{"formula": "low-density amorphous InGaZnO4 (4.75 g/cm³)", "case": "O atom (bonded to 2 In and 2 Zn; 3.57 Å from the defect) at interstitial H (charge -1; as H on metal; nearest metals In at 1.8 Å, Ga at 2.8 Å, In at 3.1 Å, In at 3.1 Å and Zn at 3.2 Å)", "xc": "HSE06 on r2SCAN geometries", "remark": "such values missed their lab check; a learned potential made the glass; usually not the lowest form at this charge; the sign means little, as η is near 1", "electric quadrupole coupling constant C_Q of the O-17 nucleus [MHz]": 1.54}